Calculated properties

With DFT-r2SCAN, we obtain for Tm₈Te (P6̄2m) (remark: 4f moments left out) a net magnetization of 0.00 Bohr magnetons per atom.
Calculations on MnFeO₂(OH) (P2₁/m) with r²SCAN+U+rVV10 yield an average volume per atom of 9.9 Å^3/atom.